Calculated properties

hafnium zirconium tin sulfide (HfZr2SnS8) (No. 8), ultrathin sheet, 1L
functional: r2SCAN+D3(BJ)
mean distance to the nearest neighbour: 2.542 Å
height between the outermost atoms: 3.095 Å
lattice constant a: 3.655 Å
lattice constant b: 12.72 Å

hafnium titanium carbide (Hf2TiC3) (No. 65), (0 1 0) face, 13.5 Å thin film
functional: PBEsol
mean distance to the nearest neighbour: 2.207 Å
distance between the film's outermost nuclei: 11.34 Å
shortest distance between two atoms: 2.097 Å

Hf4AgIn (C2/m), (100) surface, 11.6 Å film
functional: PBE
mean distance to the nearest neighbour: 2.992 Å
distance between the film's outermost nuclei: 9.687 Å
shortest distance between two atoms: 2.936 Å

MgCdI4 (C2/m), sheet, 1 layer
functional: PBE+D3(BJ)
mean distance to the nearest neighbour: 2.941 Å
height between the outermost atoms: 3.447 Å
lattice constant a: 4.187 Å
lattice constant b: 7.263 Å

t-Te (10-11) surface, 15.8 Å thin film
functional: PBE
mean distance to the nearest neighbour: 2.861 Å
distance between the film's outermost nuclei: 12.72 Å
shortest distance between two atoms: 2.813 Å

Cs2FI (P4/mbm), (100) surface, 13.1 Å film
functional: PBEsol
mean distance to the nearest neighbour: 3.045 Å
distance between the film's outermost nuclei: 11.06 Å
shortest distance between two atoms: 2.756 Å

zirconium titanium niobium nitride (ZrTiNbN3) (No. 156), (11-20) face, 6.2 Å thin film
functional: PBEsol
mean distance to the nearest neighbour: 2.044 Å
distance between the film's outermost nuclei: 4.686 Å
shortest distance between two atoms: 1.929 Å

Ni-Al compound NiAl (No. 166), (10-10) face, 6.3 Å thin film
functional: PBE
mean distance to the nearest neighbour: 2.431 Å
distance between the film's outermost nuclei: 5.328 Å
shortest distance between two atoms: 2.402 Å

LaBiOSe2 (P4/nmm), (100) surface, 6.2 Å film
functional: PBEsol
mean distance to the nearest neighbour: 2.535 Å
distance between the film's outermost nuclei: 4.208 Å
shortest distance between two atoms: 2.237 Å

Pt2GeSi (0 1 0) surface (No. 26), 18.3 Å thin film
functional: PBE
mean distance to the nearest neighbour: 2.430 Å
distance between the film's outermost nuclei: 16.79 Å
shortest distance between two atoms: 2.342 Å

CSi3 (11-20) surface (No. 160), 4.9 Å thin film
functional: PBEsol
mean distance to the nearest neighbour: 1.979 Å
distance between the film's outermost nuclei: 4.489 Å
shortest distance between two atoms: 1.808 Å

Hf-Ti compound HfTi2 (No. 12), (1 1 0) face, 8.6 Å thin film
functional: LDA
mean distance to the nearest neighbour: 2.732 Å
distance between the film's outermost nuclei: 7.590 Å
shortest distance between two atoms: 2.665 Å

lithium bismuth bromide (LiBiBr4) (No. 12), ultrathin sheet, N = 2 layers
functional: PBE+D3(BJ)
mean distance to the nearest neighbour: 2.784 Å
height between the outermost atoms: 9.779 Å
mean spacing of the layers: 6.371 Å

zirconium titanium silicide (ZrTiSi4) (No. 22), (1 1 0) face, 4.3 Å thin film
functional: PBE
mean distance to the nearest neighbour: 2.477 Å
distance between the film's outermost nuclei: 3.057 Å
shortest distance between two atoms: 2.399 Å

indium aluminum antimonide (InAlSb2) (No. 156), (11-20) face, 6.7 Å thin film
functional: PBEsol
mean distance to the nearest neighbour: 2.702 Å
distance between the film's outermost nuclei: 5.125 Å
shortest distance between two atoms: 2.645 Å

Bi3SbTe6 (No. 8), ultrathin sheet, N = 2 layers
functional: PBE+D3(BJ)
mean distance to the nearest neighbour: 3.057 Å
height between the outermost atoms: 17.66 Å
mean spacing of the layers: 10.13 Å